DFT results

crystal	space group	functional	Ni quadrupolar coupling constant CQ (absolute value) [MHz]	maximum nickel nuclear quadrupole resonance (NQR) frequency [MHz]
Sc3MgNi	P21/m	r²SCAN	36.1	18.7